With r2SCAN+rVV10, we obtain for 2-atom Pd cluster on the Cu(100) surface (best structure from the search, no reaction with the substrate) (remark: this method missed its lab check; this method wrongly makes the bulk metal magnetic) an energy per atom relative to the bulk metal of 0.33 eV.

With ωB97M-V/SMD//B3LYP-D4, we obtain for the aqueous cleavage of the Si-N bond of SiF3-NHSiH3 (a cluster model of silicon nitride) by HF with HCl (3 further explicit waters, etchant at 1 mol/L, its parts already together, associative path) (remark: this method missed its lab check; in ωB97M-V/SMD it lies below a neighboring minimum, so is no barrier from that side) a ΔG of TS2 vs. separated reactants (H transfer, 25 °C) of 12.6 kJ/mol.

Calculations on a Zn atom (bonded to 5 O; to 4 O without the defect; 3.52 Å from the defect) at an O vacancy (charge 0; the missing O was bonded to 1 In and 3 Zn; nearest metals Zn at 1.7 Å, In at 1.9 Å, Zn at 2.1 Å, Zn at 2.4 Å and Zn at 3.2 Å) in amorphous In-Zn mixed oxide with a molar In-to-Zn ratio of 1:3 with DFT (r2SCAN) (remark: such values missed their lab check; a learned potential made the glass; it may ionize in a larger cell) yield a ⁶⁷Zn quadrupole coupling C_Q (eQV_zz/h) of 22.1 MHz and an EFG tensor asymmetry of 0.32.

With r2SCAN+rVV10, we obtain for one triplet O2 molecule in OSG (SiCOH) with a Si-CH2-Si to Si-O-Si ratio of 1:3 (Si32C16O48H32 cell) (remark: not checked against measurements; the glass is a bond-switching model; the search can miss sites where the gas takes an electron or reacts) an incorporation energy at the lowest-energy site (relative to the isolated gas species, negative if bound, median of 5 supercells) of -0.29 eV and a dissolution energy at the most favorable site including zero-point energy (referenced to the free gas, negative for binding, median across 5 cells) of -0.27 eV.